Computed values

We ran rev-vdW-DF2 on the reaction NbCl5* + SiH3* → NbCl4* + SiH3Cl* on Si-terminated NbSi2(10-12) (remark: this method missed its lab check; only an estimate, as no saddle converged; further bonds break past the saddle) and found that its transition-state energy relative to the separately adsorbed reactants is 1.55 eV. When SiBrN(CH3)2 adsorbed on Mo/Si-terminated tetragonal MoSi2(110) is calculated with optB88-vdW//rev-vdW-DF2 (remark: the same calculation in rev-vdW-DF2 missed its lab check), the formation energy relative to CH4(g), NH3(g), SiH4(g), HBr(g) and H2(g) is -0.96 eV. When a shorted thin-film capacitor of wurtzite-structured AlN(0001) with Ti-terminated TiC(111) as top and bottom electrodes (8-cation-layer monodomain film, abrupt interfaces, NaCl-type TiC strained to match) is calculated with r²SCAN+rVV10 (remark: not checked against measurements), the out-of-plane polarisation at the film centre normalised to the bulk value is 101 %. We ran HISS on a Rh interstitial defect (Rh_i) in 4H-CSi (net magnetization 0 μB (q = +3), 1 μB (q = +2)) (remark: such values missed their lab check) and found that its vertical luminescence energy for conduction-band electron capture, initial defect charge +3 is 2.45 eV, its vertical defect-to-conduction-band transition energy, initial charge +2 is 3.40 eV, its vertical photoluminescence energy for hole capture at charge +2 is 0.28 eV and its vertical photoionization energy for hole emission from charge state +3 is 1.23 eV. When Cr on Si's site in α-quartz SiO2 in P3221 (charge 0, spin 1, about C2 symmetry, nucleus: O with 1 Si at 1.62 Å and 1 Cr at 1.74 Å, 1.74 Å from the atom with the most spin, mean of 2 alike, the lower in isotropic coupling's size of 2 such) is calculated with DFT-HSE06, the a_iso(¹⁷O) is 1.55 MHz, the axial component of the ¹⁷O hyperfine tensor, (A∥ − A_iso)/2 is 3.44 MHz, the ¹⁷O NQCC is -4.53 MHz, the asymmetry of the EFG tensor is 0.33, the site spin magnetisation (Voronoi-cell integration) is 0.045 electrons and the p-projected spin magnetization within the atom's PAW sphere is 0.024 electrons. We ran HSE06 ΔSCF on r²SCAN+rVV10 geometries on a Cl atom (bonded to Si of the surface; one of 3 alike) of reacted AlCl3 (split into Al (on N) and 3 × Cl (on Si)) on β-Si3N4 (0001) surface without adsorbates (surface coverage 0.67 nm⁻²) (remark: its lab check passed, but had no case like this; the surface is metastable, as it has a lower form; other products may be lower) and found that its chlorine 2p3/2 ionisation energy referred to the adsorbate-free surface's vacuum level after calibration against a single measured line is 205.07 eV. We ran CCSD(T)//ωB97X-D3(BJ) on bond scission in a free In(NCO) molecule yielding In and NCO (remark: not checked against measurements) and found that its bond dissociation energy (BDE) at 0 K is 4.19 eV. We ran transition-state theory on optB88-vdW//r²SCAN+rVV10 on the reaction Mo(C6H6)2 → Mo(C6H6)* + C6H6 on Si(100)-(2×1), with one H on each dimer atom (1.18 nm² cell, gas at 10 Pa) (remark: r2SCAN+rVV10 missed its lab check on sticking probabilities; a lower path may exist; a structure isn't fully relaxed; other bonds change too; the saddle covers only part of the step) and found that its log10 of the reactive sticking coefficient at 250 °C is -11.7. We ran r²SCAN + SOC + Boltzmann transport with a constant mean free path on RhSiTi in Pnma, #62 (crystal structure from r2SCAN, cell edges b, a, c in order of increasing length) (remark: not checked against measurements) and found that its transverse orbital magnetoresistance Δρ/ρ at Bλ = 100 T nm (averaged over three axes) is 1.8 %, its transverse orbital magnetoresistance Δρ/ρ at Bλ = 1000 T nm (averaged over three axes) is 43 %, its longitudinal orbital magnetoresistance Δρ/ρ at Bℓ = 100 T nm, averaged over three axes is 0.63 % and its longitudinal orbital magnetoresistance Δρ/ρ at Bℓ = 1000 T nm, averaged over three axes is 14 %. We ran rev-vdW-DF2 on HfCp(NMe2)3 adsorbed on bare Mo(110) (coverage 0.89 per nm², intact) and found that its shortest bond length between an N atom of the adsorbate and an Mo atom of the surface is 2.27 angstrom. We ran PBE0-D3(BJ)//ωB97X-D3(BJ) on the gas-phase dissociation OsMe3 → OsMe2 + CH3 (remark: not checked against measurements) and found that its bond dissociation energy (BDE) at 0 K is 2.69 eV. When interstitial H in zinc-blende SiGe in F-43m (an ordered alloy, net spin 1 μB at charge 0 and 0 μB at charge -1) is calculated with DFT-r2SCAN (remark: one charge is never the lowest (negative U); depends on the cell's size; from an extrapolated curve; such barriers missed their lab check, and real ones can be far lower), the classical thermal barrier for electron capture from the 1D configuration-coordinate model, starting charge state 0 is 1.08 eV and the ΔEb for hole capture, q = -1 (classical, from potential energy curves along the configuration coordinate) is 0.00 eV. When tetragonal P42/nmc ZrO2 with Al substituting 12.5% of the cation sites and F substituting 6.25% of the anion sites (stress-free, Zr28Al4O60F4 SQS supercell, one configuration) is calculated with HSE06 on r²SCAN+rVV10 geometries (remark: not checked against measurements), the calculated band gap Eg (counting any defect levels) is 5.68 eV. We ran harmonic transition-state theory on optB88-vdW//rev-vdW-DF2 on the reaction Al(Me-amd)(CH3)* → Al(Me-amd)* + CH3* on Al-terminated RuAl(100) (Me-amd: N,N'-dimethylacetamidinate) (remark: the same calculation in rev-vdW-DF2 missed its lab check on barriers) and found that its lg(k_fwd/s⁻¹) at 200 °C is -0.2, its lg(k_fwd/s⁻¹) at 300 °C is 2.3, its lg(k_fwd/s⁻¹) at 400 °C is 3.9 and its common logarithm of the rate constant of the back reaction in s⁻¹ per site, at 300 °C and unit coverages is 4.8. When an S atom (in F3S, which has no bond to the surface; bonded to 3 F) of reacted SF6 (split into F3S (with no bond to the surface) and 3 × F (on Ru)) on Ru(0001), with a quarter layer of O in hcp hollows (2×2) (coverage 0.99 per nm²) is calculated with r²SCAN on r²SCAN+rVV10 geometries (remark: other products may be lower; a charge-transfer final state, so the main line may lie higher), the Bader charge on S in the core-hole state, including the charge of the hole is 2.00 e and the extra electrons in the adsorbate's Bader volumes with the core hole relative to the ground state (overestimate of charge transfer) is 0.88. We ran PBEsol (partly with r²SCAN force constants) + T-matrix and Boltzmann transport on an O substitutional (OC) in C in Fd-3m, #227 (neutral charge state, spin moment 2 μB, defect density 1×10²⁰ cm⁻³) (remark: the same calculation in r2SCAN missed its lab check; leaves out scattering by the defect's spin or reorientation; from a small supercell, whose images affect the defect strongly) and found that its κL reduction at 300 K is 65 % and its excess thermal resistivity at 300 K is 0.81 m K/kW. When the gas-phase dissociative ionization e⁻ + Ir(thd)(CO)2 → Ir(thd)(CO) + CO⁺ + 2 e⁻ (thd: 2,2,6,6-tetramethyl-3,5-heptanedionato) is calculated with r²SCAN-D4//ωB97X-D3(BJ) (remark: not checked against measurements), the 0 K thermochemical threshold energy is 17.05 eV. We ran scalar-relativistic r²SCAN on the Cr–Fe pair (neutral atoms, isolated) (lowest electronic state found, relative to the separated-atom limit) (remark: not checked against measurements) and found that its pair interaction energy at an interatomic distance of 0.5 Å is 1073.9 eV, its pair interaction energy at an interatomic distance of 0.6 Å is 536.6 eV, its pair interaction energy at an interatomic distance of 0.7 Å is 284.9 eV, its pair interaction energy at an interatomic distance of 0.8 Å is 160.1 eV, its pair interaction energy at an interatomic distance of 0.9 Å is 91.93 eV and its pair interaction energy at an interatomic distance of 1 Å is 52.25 eV. We ran CCSD(T)//PBE0-D3(BJ) on the gas-phase reaction InMe2Cl + NH3 → InMe2(NH2) + HCl (remark: not checked against measurements) and found that its ΔH(298 K) of reaction is 113.8 kJ/mol. We ran ωB97M-V/C-PCM//B3LYP-D4 on the splitting of Si(OH)F2-OSi(OH)3 (model cluster for SiO2) at its Si–O bond by the HF2⁻ anion together with the NH4⁺ cation in aqueous medium (3 additional explicit water molecules, 1 M preassociated etchant, alternative associative pathway, not the lowest path found) (remark: this method missed its lab check) and found that its overall free-energy barrier ΔG‡ (25 °C, largest climb from the reactants or any earlier minimum) is 44.8 kJ/mol. When the Zn–Pd pair (neutral atoms, isolated) (minimum-energy electronic state among those found) is calculated with scalar-relativistic r²SCAN, the E(next) − E(lowest) for the electron configurations found at R = 1 Å is 0.20 eV, the E(next) − E(lowest) for the electron configurations found at R = 1.1 Å is 0.52 eV, the E(next) − E(lowest) for the electron configurations found at R = 1.2 Å is 0.57 eV and the E(next) − E(lowest) for the electron configurations found at R = 1.3 Å is 0.93 eV. We ran LDA on r²SCAN+rVV10 geometries on an interstitial proton attached to O at the 180° domain wall lying in the (010) plane of the polar o-phase (Pca2₁) of HfO2 (wall without tetragonal-mode reversal or polar-layer shift, one q = +1 defect per 53 Å² of wall, located at (0.25, 0.75, 0.25) in the non-polar parent cell, 3-fold O site) (remark: not checked against measurements; the proton changes its anion as the wall passes; a lower form on the path isn't counted; uncorrected for its images' field, which can attract the wall) and found that its defect-to-DW binding energy (positive means attraction) is -0.008 eV. When an O atom (bonded to 1 In, 1 Ga and 1 Zn; 2.94 Å from the defect) at an O vacancy holding one H (charge +1; as H on metal; the missing O was bonded to 1 In, 1 Ga and 1 Zn; nearest metals Zn at 1.9 Å, In at 2.2 Å, Zn at 2.7 Å, Ga at 2.9 Å and In at 3.2 Å) in amorphous InGaZnO4 of low density (5.24 g/cm³) is calculated with DFT-r2SCAN (remark: not checked against measurements; a learned potential made the glass; without the cell's charged background, about 0.2 eV higher per unit of positive charge; with the core hole its sign may differ), the O 1s BE shift (initial state only) vs. mean O BE of the defect-free film is 0.32 eV and the initial-state O 1s core-level binding energy shift relative to the same atom in the defect-free structure is 0.02 eV. We ran transition-state theory on optB88-vdW//r²SCAN+rVV10 (no better than guessing on published processes) on the initial uptake of HfCl4 after the inhibitor 3-hexyne (100 Pa; a full layer wherever it stays) on model Mo native-oxide surface (amorphous MoO3, 4.1 OH sites/nm²) with respect to amorphous SiO2 (4.1 OH sites/nm²) (P_prec = 10 Pa) (remark: r2SCAN+rVV10 missed its lab check on sticking probabilities; first steps on ideal surfaces, not a film's selectivity; one patch of a glass that a learned potential made; the slab has a lower form; this approach missed its lab check on selectivity; uptake on oxidised Mo is rough) and found that its log₁₀(r(oxidised Mo)/r(SiO2)), T = 150 °C is -2.6, its log₁₀(r(oxidised Mo)/r(SiO2)), T = 250 °C is -2.9 and its log₁₀(r(oxidised Mo)/r(SiO2)), T = 350 °C is -3.1.